Computed values

Al₅TaTi₄ (P4/mmm), +0.8% biaxial strain in the (001) plane by MACE-MPA-0 (machine-learned potential) -> E_strain 1.175 meV atom⁻¹, mean in-plane stress (negative in compression) 1.431 GPa
Cu₄AgPt₂Ru (R3̄m), +1.5% biaxial strain in the (11-20) plane, other dimensions held by PET-OMat-S (machine-learned potential) -> E_strain 6.962 meV atom⁻¹, mean in-plane stress (negative in compression) 5.179 GPa
Ir₃Ba₂O₈ (C2/m), +1.2% biaxial strain in the (001) plane by r²SCAN -> E_strain 1.865 meV atom⁻¹, mean in-plane stress (negative in compression) 1.848 GPa
Ti4GeC2P (P-6m2), +1% uniaxial strain along [11-20], other dimensions held by PET-MAD-S 1.6 (machine-learned potential) -> E_strain 1.066 meV atom⁻¹, applied uniaxial stress (σ > 0 for tension) 2.653 GPa
BiBa₂SbO₆ (R3̄), -0.5% biaxial strain in the (0001) plane by vdW-DF2 -> E_strain 0.598 meV atom⁻¹, mean in-plane stress (negative in compression) -0.988 GPa
Ti₂In₂O₇ (C2/m), -2% biaxial strain in the (001) plane by vdW-DF -> E_strain 6.451 meV atom⁻¹, mean in-plane stress (negative in compression) -3.628 GPa
MgCdGe (F-43m), +2.25% uniaxial strain along [111], other dimensions held by HSE06 -> E_strain 3.736 meV atom⁻¹, applied uniaxial stress (σ > 0 for tension) 2.302 GPa
V₂NbTaPbO₁₁ (R3m), -1% biaxial strain in the (0001) plane by r²SCAN -> E_strain 2.146 meV atom⁻¹, mean in-plane stress (negative in compression) -2.065 GPa
Au₅Mo (P6̄2m), -1% biaxial strain in the (0001) plane by MACE-MPA-0 (machine-learned potential) -> E_strain 2.238 meV atom⁻¹, mean in-plane stress (negative in compression) -2.102 GPa
YLuN2 (P-3m1), +2.4% biaxial strain in the (0001) plane, other dimensions held by r²SCAN -> E_strain 20.32 meV atom⁻¹, mean in-plane stress (negative in compression) 9.852 GPa
LuAgO2 (P63/mmc), +2.25% shear strain between [0001] and [1-100] by PET-OMat-S (machine-learned potential) -> E_strain 0.291 meV atom⁻¹, τ_shear 0.291 GPa
SnPb₄S₄Te (I4mm), +1% uniaxial strain along [100], other dimensions held by r²SCAN -> E_strain 0.675 meV atom⁻¹, applied uniaxial stress (σ > 0 for tension) 0.781 GPa
Hg3Zn3S4Se2 (P3m1), -0.75% uniaxial strain along [11-20] by PET-OMat-S+D3(BJ) (machine-learned potential) -> E_strain 0.221 meV atom⁻¹, applied uniaxial stress (σ > 0 for tension) -0.398 GPa
MgBa₂SeO₆ (Fm3̄m), +2.4% biaxial strain in the (001) plane, other dimensions held by MACE-MPA-0 (machine-learned potential) -> E_strain 11.06 meV atom⁻¹, mean in-plane stress (negative in compression) 5.157 GPa
Sr2Nb2O7 (Cmc21), -2.4% uniaxial strain along [001], other dimensions held by PBEsol -> E_strain 5.792 meV atom⁻¹, applied uniaxial stress (σ > 0 for tension) -5.397 GPa
NiZrGe₄ (P4/mmm), +2% biaxial strain in the (001) plane by MACE-MPA-0 (machine-learned potential) (remark: doubtful: it relaxed to a cell whose proportions differ from the given one's by over 8%) -> E_strain 3.654 meV atom⁻¹, mean in-plane stress (negative in compression) 1.633 GPa
CoErC (P4₂/mmc), -1.6% uniaxial strain along [100] by MACE-MPA-0 (machine-learned potential) -> E_strain 4.080 meV atom⁻¹, applied uniaxial stress (σ > 0 for tension) -5.686 GPa
tetragonal calcium titanate, -3% biaxial strain in the (001) plane by r²SCAN -> E_strain 23.16 meV atom⁻¹, mean in-plane stress (negative in compression) -11.18 GPa
Ba2CdN2 (I4/mmm), +0.5% uniaxial strain along [110] by PBEsol -> E_strain 0.113 meV atom⁻¹, applied uniaxial stress (σ > 0 for tension) 0.393 GPa
C₁₈H₈N₄O₂ (C2/m), -1% uniaxial strain along [100] by r2SCAN+D3(BJ)-ATM -> E_strain 0.032 meV atom⁻¹, applied uniaxial stress (σ > 0 for tension) -0.103 GPa
Au3InBi (P3m1), +1% biaxial strain in the (0001) plane by PET-OMat-S (machine-learned potential) -> E_strain 0.985 meV atom⁻¹, mean in-plane stress (negative in compression) 0.636 GPa
In₄Ag₃Ni₅ (P3m1), +4.5% uniaxial strain along [11-20] by PBEsol (remark: doubtful) -> E_strain 3.226 meV atom⁻¹
silver thiophosphate (Pmn2₁), -1.2% uniaxial strain along [010] by PET-OMat-S+D3(BJ) (machine-learned potential) -> E_strain 0.558 meV atom⁻¹, applied uniaxial stress (σ > 0 for tension) -0.698 GPa
Be4Zn2Se5Te (P3m1), +1% biaxial strain in the (0001) plane, other dimensions held by r²SCAN -> E_strain 1.974 meV atom⁻¹, mean in-plane stress (negative in compression) 1.641 GPa